Crystal  Symmetry  Case  lab value  Functional  Remark  Result
ilmenite-type MnNiO3  -  ε_biax = -2% in the (0001) plane  unstrained MnNiO3 (R-3): ordered moment = 2.2 μB (for Mn, neutron diffraction)  r²SCAN+rVV10  -  highest spin magnetic moment among all atomic sites 2.502 μ_B
nickel palladium silicide NiPd3Si8  Pm-3m, #221  -  -  r²SCAN+rVV10  doubtful: it includes the strain energy of another functional's geometry  E_form -0.20 eV per atom
Mg2Hg3OTe4  R3m, #160  -  -  DFT (PBEsol)  -  lowest Γ-point phonon frequency excluding acoustic modes (imaginary reported as negative) -134.0 1/cm
Tl2ICl  Amm2, #38  ε_biax = +1% in the (001) plane  -  rVV10  -  volume per atom 36.3 Å3/atom
Zn5SSe2Te2  R3m, #160  -  -  PET-OMAD-S+D3(BJ) (machine-learned potential)  -  C44 21.79 GPa; Hill-averaged Poisson ratio 0.318; aggregate compressional wave velocity V_P 4.201 km s⁻¹; transverse acoustic velocity v_T in polycrystalline form 2.172 km s⁻¹; θ_D^el 254.1 K
cesium rubidium gold bromide CsRb5Au2Br4  C2/m, #12  -  -  GW (G0W0 from r²SCAN)  -  theoretical band gap 5.52 eV
GaAl2P2Sb  Imm2, #44  -  -  mBEEF  -  E_form -0.48 eV per atom
lithium strontium phosphide LiSrP  P4/nmm, #129  -  -  DFT (PBEsol)  -  lowest Γ-point phonon frequency excluding acoustic modes (imaginary reported as negative) 101.8 1/cm